{"compound": "SnP2O6 (stannous metaphosphate)", "space_group": "Pbca", "experiment": "SnP2O6 (amorphous): density = 3.38 g/cm³ (296 K)", "method": "r²SCAN+rVV10", "mass per unit volume [g/cm^3]": 3.41, "energy relative to competing phases [meV/atom]": 23, "cohesive energy Ec [eV atom⁻¹]": 5.22}
{"compound": "ZnAl4As4Se", "space_group": "R3m", "method": "r²SCAN+rVV10, without spin-orbit coupling, over all directions", "conduction-band effective mass [mₑ]": 0.36}
{"compound": "AgCuZnSiTe4(010) surface", "space_group": "Pc", "method": "r2SCAN", "surface energy per unit area [J m-2]": 0.20}
{"compound": "Be2SnSiAs4", "space_group": "I-4", "system": "Ga on Si's site", "method": "a hydrogen-like model (on r²SCAN's band mass)", "remark": "a hydrogen-like estimate", "acceptor level above the VBM [eV]": 0.03, "deepest defect level measured from the nearest band edge [eV]": 0.03}